According to r²SCAN, Mg2LiNi (space group P4/mmm) (remark: doubtful) has a Fermi velocity averaged over the Fermi surface of 5.104 10⁵ m/s.
According to HISS, WCo2Cu (space group I4/mmm) has a Fermi velocity averaged over the Fermi surface of 5.935 10⁵ m/s.
At the HLE17 level, indium monobismuthide (space group P4/nmm) (under +2.25% shear between [100] and [001]) shows a Fermi velocity averaged over the Fermi surface of 6.477 10⁵ m/s.
According to r²SCAN, CV2 (space group P-3m1) (ε_[0001] = +3%, uniaxial) (remark: doubtful) has a Fermi velocity averaged over the Fermi surface of 2.312 10⁵ m/s.
At the HSE06 level, Hf2ZrRh (space group P4/mmm) (remark: doubtful) shows a Fermi velocity averaged over the Fermi surface of 3.819 10⁵ m/s.
According to PBEsol, Nb2PtNi (space group P4/mmm) (remark: doubtful) has a Fermi velocity averaged over the Fermi surface of 4.674 10⁵ m/s.
According to r²SCAN+rVV10, hcp elemental rhodium (remark: doubtful) has a Fermi velocity averaged over the Fermi surface of 3.964 10⁵ m/s.
At the HSEsol level, TiTaWRh (space group F-43m) shows a Fermi velocity averaged over the Fermi surface of 3.524 10⁵ m/s.
At the MS1 level, TaZnSi2 (space group P4/mmm) (remark: doubtful) shows a Fermi velocity averaged over the Fermi surface of 5.541 10⁵ m/s.
At the sX-LDA level, BaSbSi (space group P-6m2) (on the lattice of BaGeSi) (remark: doubtful) shows a Fermi velocity averaged over the Fermi surface of 7.073 10⁵ m/s.
At the HSE06 level, Au3Cd (space group Pm-3m) (remark: doubtful) shows a Fermi velocity averaged over the Fermi surface of 12.17 10⁵ m/s.
At the LDA (VWN) level, TaNb3 (space group P2/m) (fixed TaMo3 cell) (remark: doubtful) shows a Fermi velocity averaged over the Fermi surface of 4.561 10⁵ m/s.
At the PBEsol level, PdCd (space group Pm-3m) (remark: doubtful) shows a Fermi velocity averaged over the Fermi surface of 7.916 10⁵ m/s.
According to r²SCAN, Sc2RuPd (space group P4/mmm) (fixed Sc2RuNi cell) (remark: doubtful) has a Fermi velocity averaged over the Fermi surface of 5.385 10⁵ m/s.
According to r²SCAN+rVV10, AlPt (space group P4/mmm) (remark: doubtful) has a Fermi velocity averaged over the Fermi surface of 9.987 10⁵ m/s.
At the vdW-DF-C09 level, Cu2PtNi (space group Pmmm) shows a Fermi velocity averaged over the Fermi surface of 2.488 10⁵ m/s.
At the PBEsol level, Nb2CrMn (space group Fm-3m) (on the lattice of Nb2CrRu) (remark: doubtful) shows a Fermi velocity averaged over the Fermi surface of 3.835 10⁵ m/s.
According to PBEsol, WMoRh2 (space group Pmm2) (remark: doubtful) has a Fermi velocity averaged over the Fermi surface of 5.085 10⁵ m/s.
According to TM, CaMgCu (space group I4mm) has a Fermi velocity averaged over the Fermi surface of 5.187 10⁵ m/s.
At the HSE06 level, BaRuTe (space group P-6m2) (remark: doubtful) shows a Fermi velocity averaged over the Fermi surface of 3.518 10⁵ m/s.
At the PBEsol level, InAuAs2 (space group P2/m) (remark: doubtful) shows a Fermi velocity averaged over the Fermi surface of 6.909 10⁵ m/s.
At the PBEsol level, PtZn2 (space group I4/mmm) (on the lattice of PtAu2) (remark: doubtful) shows a Fermi velocity averaged over the Fermi surface of 8.161 10⁵ m/s.
According to SOGGA, SnAgGe (space group F-43m) (fixed SnPtGe cell) (remark: doubtful) has a Fermi velocity averaged over the Fermi surface of 9.264 10⁵ m/s.
At the HSE06 level, SrYGa2 (space group Amm2) shows a Fermi velocity averaged over the Fermi surface of 3.765 10⁵ m/s.